DFT results

Compound, System, Method, Remark, Result
clean Mo(110), "band of the umbrella of CH3 bonded to Ga and Mo (one mode per cell) at the reacting site after the step GaMe3 → GaMe2* + Me*, A_cell = 1.1 nm²", rev-vdW-DF2, not checked against measurements; the product may have lower forms, per-cell infrared absorption intensity for light polarized normal to the surface 0.1 km/mol
α-cristobalite SiO2(101) with 4.9 single silanols per nm², "band of the Si-O stretch of O bonded to Hf and Si (mixed with the Hf-O stretch of O bonded to Hf and Si; one mode per cell) at the reacting site before the step Hf-O-H* + ZrCl4 → Hf-O-ZrCl3* + HCl (earlier: HfCl4 binds at O-H and loses Cl as HCl, then H2O replaces the grafted group's Cl with OH, releasing HCl (three times)), 1.6 nm² cell", r2SCAN+rVV10, not checked against measurements, per-cell infrared absorption intensity for light polarized normal to the surface 490 km/mol
clean Ru(0001), "band of the symmetric C-H stretch of CH2 bonded to C and S (one mode per cell) at the reacting site after the step EtSH → SEt* + H* (EtSH dissociates at a bond to H), A_cell = 1.0 nm²", rev-vdW-DF2, not checked against measurements; the product may have lower forms, per-cell infrared absorption intensity for light polarized normal to the surface 0.4 km/mol
"Si (001) (2×1 phase, H-capped elsewhere)", "band of the twist of GeH2 bonded to two Ge (one mode per cell) at the reacting site after the step Ge2H6(g) → Ge2H5* + H* (at the two atoms of one dimer (bare Si and bare Ge)), A_cell = 2.4 nm²", DFT (PBEsol), "not checked against measurements; the product may have lower forms; rough, from few k-points", IR band intensity per simulation cell (sum over both field directions parallel to the surface) 12 km/mol
bare Al(111), "band of the skeletal bend at CH bonded to two C and Ru (mixed with the antisymmetric Ru-C stretch of CH bonded to two C and Ru; the lower in wavenumber of 2 such; 2 modes per cell) at the reacting site after the step RuCp2 → Ru(C5H5)* + C5H5*, 1.1 nm² cell", r2SCAN+rVV10, not checked against measurements; the product may have lower forms, per-cell infrared absorption intensity for light polarized normal to the surface 0.0 km/mol
clean Ir(111), "band of the bend of CH bonded to two C and Pt (mixed with the C-C stretch of CH bonded to two C and Pt; the highest in wavenumber of 4 such; one mode per cell) at the reacting site after the step Pt(MeCp)Me3 → C9H15Pt* + H* (Pt(MeCp)Me3 dissociates at a C-H bond of the ring's methyl), A_cell = 1.0 nm²", DFT (PBEsol), not checked against measurements; the product may have lower forms, per-cell infrared absorption intensity for light polarized normal to the surface 0.0 km/mol
hydroxylated α-Al₂O₃(0001) slab bearing 15.3 bridging OH per square nanometer of surface, "band of the C-C stretch of CH bonded to two C (mixed with the Si-C stretch of C bonded to two C and Si; bend of CH bonded to two C; the 3rd highest in wavenumber of 3 such; one mode per cell) at the reacting site after the step O-H* + SiPh(OMe)3 → O-SiPh(OMe)2* + MeOH, A_cell = 1.4 nm²", r2SCAN+rVV10, not checked against measurements; the product may have lower forms, per-cell infrared absorption intensity for light polarized normal to the surface 7.2 km/mol
germanium (100)-(2×1) surface with one SH group and one hydrogen atom per dimer and the groups lined up on one side of the row, "band of the torsion of SH bonded to Ge (one mode per cell) at the reacting site before the step S-H* + HfCl4 → S-HfCl3* + HCl, A_cell = 1.3 nm²", r2SCAN+rVV10, not checked against measurements, per-cell infrared absorption intensity for light polarized normal to the surface 1.0 km/mol
β-Si₃N₄(0001) surface terminated with 6.0 NH₂ and 6.0 NH per nm², "band of the antisymmetric N-H stretch of weakly hydrogen-bonded NH2 bonded to Hf and Si (the higher in wavenumber of 2 such; one mode per cell) at the reacting site after the step N-H* + N-Hf(NH2)3* → (N)2Hf(NH2)2* + NH3 (earlier: HfCl4 binds at N-H and loses Cl as HCl, then NH3 replaces the grafted group's Cl with NH2, releasing HCl (three times)), A_cell = 1.5 nm²", r2SCAN+rVV10, not checked against measurements; the product may have lower forms, per-cell infrared absorption intensity for light polarized normal to the surface 2.5 km/mol
bare surface of amorphous InGaZnO₄, "band of the antisymmetric C-H stretch of CH3 bonded to Al (2 modes per cell) at the reacting site after the step AlMe2* → AlMe* + Me* (earlier: AlMe3 monomer dissociates at its bond to Me), A_cell = 1.2 nm²", DFT (PBEsol), "not checked against measurements; one small patch, and a learned potential made the glass; the product may have lower forms", per-cell infrared absorption intensity for light polarized normal to the surface 0.5 km/mol
amorphous HfO2 with 6.7 OH per nm², "band of the rock of CH3 bonded to Si (the 3rd highest in wavenumber of 3 such; one mode per cell) at the reacting site after the step O-H* + SiMe3(NMe2) → O-SiMe3* + HNMe2, 1.2 nm² cell", r2SCAN+rVV10, "not checked against measurements; one small patch, and a learned potential made the glass; the product may have lower forms", per-cell infrared absorption intensity for light polarized normal to the surface 0.0 km/mol
bare InP(110) surface, "band of the rock of CH3 bonded to N (the higher in wavenumber of 2 such; one mode per cell) at the reacting site after the step SiMe3(NMe2) → SiMe3* + NMe2*, A_cell = 1.5 nm²", rev-vdW-DF2, not checked against measurements; the product may have lower forms, per-cell infrared absorption intensity for light polarized normal to the surface 0.2 km/mol